a (110)-oriented NaCl-type BaPo surface (7.5 Å film) was studied in PBEsol, where its computed lowest direct band-gap energy E_dir equals 0.708 eV.

Experiment gives Cd0.8Zn0.2Te (alloy, F-43m) an optical gap of 1.57 eV (300 K, transmission cut-on energy, optical transmission). a (100)-oriented tetragonal ordered Cd₀.₈Zn₀.₂Te surface (I-4) (15.2 Å film) was studied in r2SCAN+D4, where its computed lowest direct band-gap energy E_dir equals 1.290 eV.

Within HISS, KZnP (P63/mmc) is found to have a computed lowest direct band-gap energy E_dir of 1.983 eV.

Within rVV10, a sheet of Sn2PtS6 (C2/m) (1 layer) is found to have a computed lowest direct band-gap energy E_dir of 1.769 eV.

Within rVV10, a sheet of KSnFI2 (P21/m) (1 layer) is found to have a computed lowest direct band-gap energy E_dir of 2.701 eV.

Within HSE12, a (100)-oriented monoclinic ordered SnS₀.₂Se₀.₈ surface (C2/m) (12.1 Å film) (remark: doubtful: the cells may differ in a second way, such as a distortion that only some of them made, so their differences needn't come from the stated change) is found to have a computed lowest direct band-gap energy E_dir of 1.351 eV.

Within HSE06, Si2CGe (C2) is found to have a computed lowest direct band-gap energy E_dir of 0.719 eV.

Within r2SCAN+rVV10, tetragonal Pb4 S5 Sn1 (I4/m) is found to have a computed lowest direct band-gap energy E_dir of 0.247 eV.